[r2SCAN+rVV10] bare (110) face of tungsten, reaction [C6H5O3P]H* + MoCl5 → [C6H5O3P]MoCl4* + HCl at a full inhibitor layer of phenylphosphonic acid (bound by PhPO3H2 → PC6H6O3* + ½ H2; 2.0 per nm²), slab cell with a surface area of 1.48 nm² (remark: not checked against measurements): apparent barrier (transition state vs. separated reactants) = -2.10 eV, adsorbed-product state energy with respect to the isolated reactants = -2.23 eV, reaction energy including product desorption, relative to the separated reactants = -1.80 eV
[ωB97M-V//r2SCAN+rVV10] a-Si3N4 with 4.3 NH2/nm² and 4.3 NH/nm², reaction [C6H5O]* + Hf(NMe2)4 → NMe2* + [C6H5O]Hf(NMe2)3 (Hf(NMe2)4 = tetrakis(dimethylamido)hafnium) at a full inhibitor layer of phenol (bound by phenol → C6H5O* + H*; 1.7 per nm²), less one molecule per cell,, slab cell with a surface area of 1.16 nm² (remark: not checked against measurements; from a constrained structure, not a true saddle; its edge-sharing tetrahedra may be unusually reactive; one patch of a glass that a learned potential made; the slab has a lower form): apparent barrier (transition state vs. separated reactants) = -0.04 eV, E_a from the adsorbed state = 1.18 eV
[rev-vdW-DF2//r2SCAN+rVV10] hydroxyl-covered wurtzite ZnO(0001) (bridging OH coverage 5.6 nm⁻²), reaction O-[C3H9Si]* + Hf(NMe2)4 → O-Hf(NMe2)3* + [C3H9Si]NMe2 (Hf(NMe2)4 = tetrakis(dimethylamido)hafnium) at a full inhibitor layer of (dimethylamino)trimethylsilane (bound by SiMe3(NMe2) + H* → SiC3H9* + C2H7N; 2.8 per nm²), less one molecule per cell,, slab cell with a surface area of 1.44 nm² (remark: not checked against measurements; an unconfirmed saddle; the polar slab has an unscreened field): apparent barrier (transition state vs. separated reactants) = 0.14 eV, E_a from the adsorbed state = 1.41 eV
[optB88-vdW//r2SCAN+rVV10] Ru(0001)-(2×2)-O (0.25 ML, hcp sites), reaction [C6H5N]H* + Hf(NMe2)4 → [C6H5N]Hf(NMe2)3* + HNMe2 (Hf(NMe2)4 = tetrakis(dimethylamido)hafnium) at a full inhibitor layer of aniline (bound by aniline → C6H6N* + ½ H2; 4.0 per nm²), slab cell with a surface area of 1.76 nm² (remark: not checked against measurements; from a constrained structure, not a true saddle): apparent barrier (transition state vs. separated reactants) = 3.34 eV, E_a from the adsorbed state = 4.22 eV
[optB88-vdW//r2SCAN+rVV10] bare (110) face of copper, reaction MoO2Cl2 → MoO2Cl* + Cl* at a full inhibitor layer of aniline (bound by aniline → C6H6N* + ½ H2; 3.7 per nm²), slab cell with a surface area of 1.08 nm² (remark: not checked against measurements; an inhibitor lifts off the surface, over an unknown barrier; includes a rearrangement of the surface; the inhibitors move aside, over an unknown barrier; the top may be a constrained point on the way into the layer): apparent barrier (transition state vs. separated reactants) = 0.85 eV
[rev-vdW-DF2//r2SCAN+rVV10] bare TiN(100) surface, reaction [C4H10Si]H* + Ru(EtCp)2 → [C4H10Si]Ru(EtCp)* + EtCpH (Ru(EtCp)2 = bis(ethylcyclopentadienyl)ruthenium) at a full inhibitor layer of butylsilane (bound by SiH3(nBu) → SiC4H11* + ½ H2; 5.6 per nm²), slab cell with a surface area of 1.78 nm² (remark: not checked against measurements; from a constrained structure, not a true saddle; other bonds change too): apparent barrier (transition state vs. separated reactants) = 7.44 eV, E_a from the adsorbed state = 7.86 eV
[rev-vdW-DF2//r2SCAN+rVV10] amorphous WO3 slab with a surface OH density of 4.1 per nm², modeling the native oxide on tungsten, reaction [C4H9O3P]H* + Hf(NMe2)4 → [C4H9O3P]Hf(NMe2)3* + HNMe2 (Hf(NMe2)4 = tetrakis(dimethylamido)hafnium) at a full inhibitor layer of butylphosphonic acid (bound by BuPO3H2 + OH* → PC4H10O3* + H2O; 1.4 per nm²), slab cell with a surface area of 1.46 nm² (remark: not checked against measurements; from a constrained structure, not a true saddle; may be too low, as electrons probably enter the slab's coarsely sampled conduction band; one patch of a glass that a learned potential made; the true top may be higher): apparent barrier (transition state vs. separated reactants) = -1.30 eV
[HSE06-D3(BJ)//r2SCAN+rVV10] amorphous Al2O3 with 7.2 OH/nm², reaction O-[C3H9Si]* + InMe3 → O-InMe2* + [C3H9Si]Me (InMe3 = trimethylindium) at a full inhibitor layer of (dimethylamino)trimethylsilane (bound by SiMe3(NMe2) + H* → SiC3H9* + C2H7N; 2.7 per nm²), slab cell with a surface area of 1.11 nm² (remark: not checked against measurements; one patch of a glass that a learned potential made; the slab has a lower form): apparent barrier (transition state vs. separated reactants) = 1.19 eV, E_a from the adsorbed state = 1.95 eV, adsorbed-product state energy with respect to the isolated reactants = -0.18 eV, reaction energy including product desorption, relative to the separated reactants = 0.46 eV
[rev-vdW-DF2//r2SCAN+rVV10] amorphous SiO2 with 4.1 OH per nm², reaction AlH3(NMe3) → AlH3* + NMe3 (AlH3(NMe3) = trihydrido(trimethylamine)aluminium) at a full inhibitor layer of (dimethylamino)trimethylsilane (bound by SiMe3(NMe2) + H* → SiC3H9* + C2H7N; 2.8 per nm²), less one molecule per cell,, 1.45 nm² cell (remark: not checked against measurements; from a constrained structure, not a true saddle; one patch of a glass that a learned potential made; the products lie above the transition state; the slab has a lower form): apparent barrier (transition state vs. separated reactants) = -0.08 eV, shift of the transition-state energy by the inhibitor, inhibited less uninhibited surface, each at its best site = 0.16 eV
[r2SCAN+rVV10] bare (110) face of molybdenum, reaction MoO2Cl2 → MoO2Cl2* (between the inhibitors) at a full inhibitor layer of CF3C2H4SH (bound by CF3C2H4SH → C3H4SF3* + ½ H2; 5.9 per nm²), slab cell with a surface area of 1.54 nm² (remark: not checked against measurements; the inhibitors move aside, over an unknown barrier; the top may be a constrained point on the way into the layer): apparent barrier (transition state vs. separated reactants) = 2.65 eV, E_a from the adsorbed state = 2.98 eV
[optB88-vdW//r2SCAN+rVV10] amorphous HfO2 with 6.7 OH/nm², reaction [C6H6N]* + HfCp(OMe)3 → OMe* + [C6H6N]Hf(C5H5)(OMe)2 (HfCp(OMe)3 = (cyclopentadienyl)trimethoxohafnium) at a full inhibitor layer of aniline (bound by aniline + OH* → C6H6N* + H2O; 4.2 per nm²), less one molecule per cell,, slab cell with a surface area of 1.19 nm² (remark: not checked against measurements; from a constrained structure, not a true saddle; one patch of a glass that a learned potential made; the products lie above the transition state): apparent barrier (transition state vs. separated reactants) = -0.34 eV
[rev-vdW-DF2//r2SCAN+rVV10] bare (0001) face of cobalt, reaction Ru(tmm)(CO)3 → C7H5O3Ru* + H* (by C-H scission; Ru(tmm)(CO)3 = tricarbonyl(trimethylenemethane)ruthenium) at a full inhibitor layer of butanal (bound by butanal → C4H7O* + ½ H2; 6.1 per nm²), slab cell with a surface area of 1.47 nm² (remark: not checked against measurements; a structure isn't fully relaxed; from a constrained structure, not a true saddle; the inhibitors move aside, over an unknown barrier): apparent barrier (transition state vs. separated reactants) = 4.54 eV, E_a from the adsorbed state = 4.86 eV, shift of the transition-state energy by the inhibitor, inhibited less uninhibited surface, each at its best site = 6.72 eV
[HSE06-D3(BJ)//r2SCAN+rVV10] amorphous MoO3 with 4.1 OH per nm² (a model of molybdenum's native oxide), reaction Ru(tmm)(CO)3 → Ru(tmm)(CO)2* + CO (Ru(tmm)(CO)3 = tricarbonyl(trimethylenemethane)ruthenium) at a full inhibitor layer of ethanol (bound by EtOH + OH* → C2H5O* + H2O; 3.4 per nm²), less one molecule per cell,, 1.46 nm² cell (remark: not checked against measurements; from a constrained structure, not a true saddle; one patch of a glass that a learned potential made): apparent barrier (transition state vs. separated reactants) = 0.98 eV, E_a from the adsorbed state = 1.77 eV, shift of the transition-state energy by the inhibitor, inhibited less uninhibited surface, each at its best site = -0.06 eV
[optB88-vdW//r2SCAN+rVV10] wurtzite CoO(0001) with 5.7 bridging OH per nm² (a model of cobalt's native oxide), reaction O-H* + MoO2Cl2 → O-MoO2Cl* + HCl at a full inhibitor layer of aniline (bound by aniline + OH* → C6H6N* + H2O; 3.6 per nm²), less one molecule per cell,, 1.40 nm² cell (remark: not checked against measurements; the reference layer relaxed to a lower form; this method nearly closes the oxide's gap): apparent barrier (transition state vs. separated reactants) = -1.00 eV, E_a from the adsorbed state = 1.19 eV, shift of the transition-state energy by the inhibitor, inhibited less uninhibited surface, each at its best site = 0.43 eV, adsorbed-product state energy with respect to the isolated reactants = -1.24 eV, reaction energy including product desorption, relative to the separated reactants = -0.70 eV
[HSE06-D3(BJ)//r2SCAN+rVV10] dimerized Si(100)-(2×1) slab bearing one NH2 per dimer along one side of the row and one H per dimer along the other, reaction Si-H* + Ru(EtCp)2 → Si-Ru(EtCp)* + EtCpH (Ru(EtCp)2 = bis(ethylcyclopentadienyl)ruthenium) at a full inhibitor layer of butanethiol (bound by BuSH + NH2* → C4H9S* + NH3; 3.4 per nm²), less one molecule per cell,, slab cell with a surface area of 1.18 nm² (remark: not checked against measurements; a spectator ligand has slipped on or left its metal; an unconfirmed saddle): apparent barrier (transition state vs. separated reactants) = 1.36 eV